First-principles data

crystal, symmetry, system, method, result
ZrMn6GaSn5, P-6m2, on the lattice of ZrMn6GaPb5, PBEsol+DMFT, maximum PM-phase persistent d-shell moment 3.455 μ_B; largest equal-time local magnetic moment of any d shell 3.623 μ_B
TiTaRh5Pt, Pmm2, -, DFT (PBEsol), formation energy -0.70 eV atom⁻¹